DFT results

Calculations on Sr₂Bi₂O₂S₃ (C2/m, #12) with HSE06 hybrid DFT yield a magnetic moment of 0.0 μB per atom. With r2SCAN meta-GGA, we obtain for the titanium lead carbide Ti₄PbC₃ (P6₃/mmc, #194) a magnetic moment of 0.0 μB per atom. With r2SCAN meta-GGA, we obtain for ordered ZnTe₀.₅Se₀.₅ (P4̄m2, #115) a magnetic moment of 0.0 μB per atom. Calculations on the silver oxide Ag₃O (P3̄1m, #162) with GGA-PBEsol yield a magnetic moment of 0.0 μB per atom. Calculations on K₂MgGeTe₄ (I4̄2m, #121) with r2SCAN+rVV10 yield a magnetic moment of 0.0 μB per atom. Calculations on Ba3CoN3 (P63/m) with r2SCAN meta-GGA yield a magnetic moment of 0.0 μB per atom. Calculations on Mg3Au2In (P-3m1) with r2SCAN meta-GGA yield a magnetic moment of 0.0 μB per atom. Calculations on the praseodymium nickel silicide Pr₂Ni₃Si₅ (Ibam, #72) with r2SCAN meta-GGA (remark: 4f moments left out) yield a magnetic moment of 0.0 μB per atom. Calculations on the molybdenum nickel silicide Mo₁₂NiSi₃ (Fm3̄, #202) with r2SCAN meta-GGA yield a magnetic moment of 0.0 μB per atom. With r2SCAN+rVV10, we obtain for tellurium disulfide (R3̄m, #166) a magnetic moment of 0.0 μB per atom. With r2SCAN meta-GGA, we obtain for Ce3HfSb5 (P63/mcm) (remark: the magnetic order is undecided) a magnetic moment of 0.1 μB per atom. Calculations on the lithium iron phosphide LiFeP (P4/nmm, #129) with r2SCAN meta-GGA yield a magnetic moment of 0.0 μB per atom. Calculations on the gold silicide AuSi (Cmcm, #63) with r2SCAN+rVV10 yield a magnetic moment of 0.0 μB per atom. With r2SCAN meta-GGA, we obtain for the sodium lanthanum tantalum oxide NaLaTa₂O₇ (I4̄m2, #119) a magnetic moment of 0.0 μB per atom. Calculations on the chromium manganese phosphide CrMnP₂ (Pmc2₁, #26) with r2SCAN meta-GGA yield a magnetic moment of 0.0 μB per atom. Calculations on the Zr-Co-Al compound Zr₆CoAl₂ (P6̄2m, #189) with r2SCAN meta-GGA (remark: the magnetic order is undecided) yield a magnetic moment of 0.1 μB per atom. With r2SCAN+rVV10, we obtain for AgGa5Se4S4 (P-42m) a magnetic moment of 0.0 μB per atom. With r2SCAN meta-GGA, we obtain for the sodium copper iron oxide Na₄Cu₃FeO₈ (R3̄m, #166) a magnetic moment of 0.0 μB per atom. Calculations on the magnesium cadmium zinc oxide Mg₂CdZnO₄ (I4̄2m, #121) with r2SCAN meta-GGA yield a magnetic moment of 0.0 μB per atom. With r2SCAN+rVV10, we obtain for AgInTeSe (Cc, #9) a magnetic moment of 0.0 μB per atom. Calculations on Fe4Ti2O9 (P1) with r2SCAN+U yield a magnetic moment of 0.0 μB per atom. Calculations on the cesium tin selenide Cs₂SnSe₃ (C2/m, #12) with HSE06 hybrid DFT yield a magnetic moment of 0.0 μB per atom. With HSE06 hybrid DFT, we obtain for CuSnON (Pmc2₁, #26) a magnetic moment of 0.0 μB per atom. Calculations on the sodium nickel germanide NaNi₂Ge (P6₃/mmc, #194) with r2SCAN meta-GGA yield a magnetic moment of 0.0 μB per atom. With r2SCAN+rVV10, we obtain for NaAlTe2 (I-42d) a magnetic moment of 0.0 μB per atom. With r2SCAN meta-GGA, we obtain for Li4Sn (R-3m) a magnetic moment of 0.0 μB per atom. With r2SCAN+rVV10, we obtain for NaCl-type tin(II) selenide a magnetic moment of 0.0 μB per atom. With r2SCAN meta-GGA, we obtain for the Sr-In-Ga compound Sr₃In₃Ga₂ (Cmcm, #63) a magnetic moment of 0.0 μB per atom. With r2SCAN meta-GGA, we obtain for the palladium selenide Pd₅Se₄ (P2₁/c, #14) a magnetic moment of 0.0 μB per atom. Calculations on α-Ga4GeO8 (C2/m) with HSE06 hybrid DFT yield a magnetic moment of 0.0 μB per atom. With r2SCAN meta-GGA, we obtain for the Rh-Sn compound Rh₇Sn (P4/mmm, #123) a magnetic moment of 0.0 μB per atom. Calculations on the strontium bismuth oxide Sr₆Bi₃O (Cmc2₁, #36) with r2SCAN+rVV10 yield a magnetic moment of 0.0 μB per atom.